DFT results

At the r²SCAN+U level, CoPd<sub>2</sub>F<sub>9</sub> (C2, monoclinic) shows a calculated band-gap energy of 0.12 eV.

According to hybrid DFT (HSE06), Mg3CrN4 (I-42m) has a calculated band-gap energy of 2.62 eV.